Computed values

BaPtO3 [P63mc] was studied in G0W0 from HSE06, where its least direct gap by G0W0 from HSE06 equals 4.56 eV and its excess of the least direct gap over the band gap by G0W0 from HSE06 equals 0.00 eV.